r2SCAN run on ordered Mg0.375Cd0.125Hg0.5Se (C2) (remark: doubtful: it includes the strain energy of another functional's geometry) finished: alloy formation enthalpy from the C2/c parent compounds MgHgSe2 and CdHgSe2 = 1.535 meV atom⁻¹
evGW0@PBEsol run on ZrGe2Si3N8 (Cc) finished: calculated max. energy gap near E_F = 4.704 eV, calculated energy gap between occupied and unoccupied states = 4.704 eV
r2SCAN run on Zr6NiGa2 intermetallic (P-62m), neutral interstitial Ga (Ga_i), supercell size: 27 atoms, reference: pure elements (remark: doubtful) finished: formation energy = 0.75 eV
optPBE-vdW run on VNICl3, S substituting for Cl (site 3 of 3) in a sheet, 5.56% S finished: net spin magnetisation per cell = 1 μ_B, largest local spin magnetic moment μ_spin = 0.339 μ_B
HSE06 run on ordered AgAl0.5Ga0.5ClBr3 (P1) finished: mean NN distance = 2.336 Å, mean Ga–neighbor distance (4 nearest neighbors) = 2.307 Å, mean Al–neighbor distance (4 nearest neighbors) = 2.272 Å
HSE06 run on potassium copper telluride KCuTe (P-6m2), (11-20) face, t_film = 15.4 Å finished: specific surface energy = 0.33 J/m^2
optB88-vdW run on lanthanum palladium phosphide LaPdP (P6_3/mmc), Zn-for-Pd substitution (Zn_Pd), substitution level 1/8 (remark: doubtful: it includes the strain energy of another functional's geometry) finished: ΔE_sub = 1.41 eV
HSE06 run on Mg3CdCu6Si2 (P3m1) (remark: doubtful) finished: N(E) within ~0.4 eV of E_F = 0.173 states/eV per atom